At the r2SCAN meta-GGA level, a neutral La antisite on the Mg site (next to 4 La, 4 Mg and 6 Zn) in ordered Mg<sub>1.5</sub>Zn<sub>1.5</sub>La (space group R3m) (supercell size: 32 atoms) shows a density of electronic states g(E) within roughly 0.4 eV on either side of the Fermi level of 0.468 states/eV per atom. According to HISS, Ti8GaC4 (space group I4/m) has a density of electronic states g(E) within roughly 0.4 eV on either side of the Fermi level of 0.381 states/eV per atom.